Simulation summary

We ran r²SCAN on a lead-for-indium substitution (Pb_In) (6-fold site) in MgCdIn4O8 (C2/m) (1 in every 8 substituted) and found that its a is 11.08 Å, its b lattice parameter is 6.497 Å, its c lattice constant is 6.405 Å, its ⟨d⟩ from the doped site to its 6 NNs is 2.261 Å and its ΔV_atom/V_atom is 2.149 %.
We ran r²SCAN on Cd2Zn5Te7 (P1) and found that its a is 4.401 Å, its b lattice parameter is 7.641 Å and its c lattice constant is 13.26 Å.
When an antimony-for-selenium substitution (Sb_Se) in PbB2Se4 (I422) (1 in every 16 substituted) is calculated with r²SCAN, the a is 7.564 Å, the c lattice constant is 5.550 Å, the ⟨d⟩ from the doped site to its 2 NNs is 2.289 Å and the ΔV_atom/V_atom is 1.498 %.
When a tin-for-selenium substitution (Sn_Se) in PbSe2 (I4/mcm) (Sn doping level: 25%) is calculated with r²SCAN, the a is 6.531 Å, the c lattice constant is 7.977 Å, the average nearest-neighbor distance at the doped site is 2.580 Å and the ΔV_atom/V_atom is 3.667 %.